Simulation summary

formula & symmetry & functional & ΔEf [eV/atom] & experiment \\
\hline
LiCrGeO4 & P-4m2 & HSE & -2.09 & - \\
CuNi2TeO6 & P1 & r²SCAN & -1.05 & - \\
CsAgCoTe2 & Cccm & r²SCAN+rVV10 & -0.50 & - \\
ZrNb4 & P4/nmm & r²SCAN+rVV10 & 0.03 & - \\
Ba2SrV2O8 & R-3m & r²SCAN & -3.14 & - \\
Ba2RhNbSe6 & P-3m1 & r²SCAN+rVV10 & -1.41 & - \\
Ra3AsI3 & R3c & r²SCAN+rVV10 & -1.81 & - \\
Tl2AgSbSe4 & R3m & r²SCAN+rVV10 & -0.30 & - \\
BiIn2Te2 & R-3m & r²SCAN+rVV10 & -0.33 & - \\
palladium difluoride (PdF2) & I41/amd & HSE & -1.33 & PdF2 (phase not stated): formation enthalpy -112 kcal/mol (298 K) \\
Li5SbO5 & C2/m & GGA-PBE & -1.86 & - \\
ordered Rb0.5Na0.5NiF3 & Amm2 & r²SCAN+rVV10 & -2.60 & - \\
U2TiO6 & C2/c & r²SCAN & -3.55 & - \\
ThPtP & P-6m2 & GGA-PBEsol & -1.41 & - \\
Li2Be(CO3)2 & P1 & HSE & -1.93 & - \\
RuOsP8 & P21 & r²SCAN & -0.49 & - \\